Formula	Space group	Case	Functional	Substitutional energy [eV]
LiKS	No. 194	Cl-for-S substitution, 1 out of 8	PET-OMat-S+D3(BJ) (machine-learned potential)	0.13